Calculated properties

[DFT-LDA] Sn2AgNi3Sb (space group Cm, no. 8), (010) facet, 4.1 Å thick film: electron work function = 4.65 eV
[GGA-PBEsol] Cu3LaP2 (space group C2/m, no. 12), (100) facet, 13.2 Å thick film: electron work function = 3.50 eV
[HSEsol] NiPd2Co2 (space group I4mm, no. 107), (110) facet, 5.5 Å thick film: electron work function = 4.67 eV
[HSE] Nb3CN2 (space group P21, no. 4), (110) facet, 8.8 Å thick film: electron work function = 3.65 eV
[r²SCAN] La7Sr (space group Immm, no. 71), (100) facet, 7.4 Å thick film: electron work function = 2.74 eV
[GGA-PBEsol] Mn6Ta5Hf (space group Cmmm, no. 65), (010) facet, 6.5 Å thick film: electron work function = 4.80 eV
[r²SCAN] Hf5RhSb2 (space group I4/mcm), (101) surface, 9.8 Å film: electron work function = 3.71 eV
[GGA-PBEsol] americium(III) oxychloride (space group P4/nmm, no. 129), (100) facet, 3.9 Å thick film (remark: doubtful): electron work function = 4.69 eV
[v2-sregTM] Pt2YBaP2 (space group P-3m1, no. 164), (11-20) facet, 6.2 Å thick film: electron work function = 3.67 eV
[r²SCAN] NbTa11 (space group Cmmm, no. 65), (010) facet, 13.9 Å thick film: electron work function = 4.84 eV
[HSE12s] PdTa3 (space group Cmmm, no. 65), (100) facet, 5.2 Å thick film: electron work function = 3.82 eV
[r²SCAN] Sc3O (space group P6322, no. 182), (11-20) facet, 11.1 Å thick film: electron work function = 2.98 eV
[r²SCAN] WNbS2Te2, Se incorporated on the S sublattice (next to 2 Nb and 1 W) in a sheet, 1/12 substitution (remark: doubtful: the cells may differ in a second way, such as a distortion that only some of them made, so their differences needn't come from the stated change): electron work function = 5.04 eV
[GGA-PBEsol] SnAg6Mg8, (10-11) slab, ≈13-Å-thick layer with the outermost Ag substituted by Pd, indices in the ordered crystal's lattice basis: electron work function = 3.98 eV
[r²SCAN] RhNiCu2 (space group C2/m), (010) surface, 5.1 Å film (remark: doubtful): electron work function = 4.45 eV
[r²SCAN] Bi2Sb2Se3Te3, I substituting for Se (3-fold site) in a sheet, 1 in 6: electron work function = 4.38 eV